DFT-PBEsol run on wurtzite ZnSe (P63mc), Sb substituting for Se, under +2% of biaxial strain in the (0001) plane, 1 in 18 (remark: doubtful: it includes the strain energy of another functional's geometry) finished: substitution energy E_sub = 2.37 eV
PBE+D3(BJ) run on BiSb3SeTe5 (Cm), neutral Se-on-Sb antisite (site 2 of 3), 30-atom cell, from the pure elements finished: defect formation enthalpy ΔHf = 1.28 eV